First-principles data

Calculations on Fr$_4$OCl$_2$(100) surface [I4/mmm] (5.8 Å film) with r²SCAN yield an ionization potential of 2.19 eV.
With r2SCAN+D3(BJ)-ATM, we obtain for In$_2$SnS(110) surface [I-42d] (6.6 Å film) an ionization potential of 4.55 eV.